Simulation summary

* freestanding 1T-PtSe₂ monolayer with one Si adatom: dielectric-dependent range-separated hybrid r2SCAN thermodynamically stable charge state with the Fermi level at mid-gap 0.00 e, most positive thermodynamically stable charge 1 e, most negative stable charge state -1 e
* vanadium on Mo's site in free-standing monolayer MoSi2N4: r2SCAN+rVV10 thermodynamically stable charge state with the Fermi level at mid-gap -1 e
* S substituting for Te in free-standing monolayer 2H-WTe₂: dielectric-dependent range-separated hybrid r2SCAN thermodynamically stable charge state with the Fermi level at mid-gap 0.00 e, only thermodynamically stable charge state 0.00 e
* C on N's site beside a vacancy of N in free-standing monolayer h-BN: r2SCAN+rVV10 thermodynamically stable charge state with the Fermi level at mid-gap 0.00 e
* extra Cl atom on the Se side of free-standing Janus monolayer WSSe in the 2H phase: r2SCAN+rVV10 thermodynamically stable charge state with the Fermi level at mid-gap -1 e
* an adatom of Ga on free-standing monolayer 2H-MoS2: r2SCAN+rVV10 thermodynamically stable charge state with the Fermi level at mid-gap 1 e